full matrix elements in PBEsol, on HSE06's bands predicts that WSe2 [P-6m2, no. 187] (carriers: electrons) has an electron mobility μe (full matrix elements) of 1400 cm²/Vs.
full matrix elements in PBEsol, on HSE06's bands gives KPrCdZnS4 [P3m1, no. 156] (carriers: electrons) an electron mobility μe (full matrix elements) of 37 cm²/Vs.
full matrix elements in PBEsol, on HSE06's bands gives Zn2GaTaN4 [I-4, no. 82] (carriers: electrons) an electron mobility μe (full matrix elements) of 200 cm²/Vs.
full matrix elements in PBEsol, on HSE06's bands gives Zn4SiO6 [P3, no. 143] (carriers: electrons) an electron mobility μe (full matrix elements) of 91 cm²/Vs.
full matrix elements in PBEsol, on HSE06's bands gives InAl2Sb3 [Imm2, no. 44] (carriers: electrons) an electron mobility μe (full matrix elements) of 710 cm²/Vs.